Q: What does PBEsol give for LiAgC2 in P-6m2 (+3% biaxial strain in the (0001) plane)?
A: The direction-averaged hole mass m_h (harmonic mean) is 1.375 m_e, the energy relative to the unstrained structure is 2.811 meV/atom and the average in-plane normal stress (+ tensile, − compressive) is 1.449 GPa.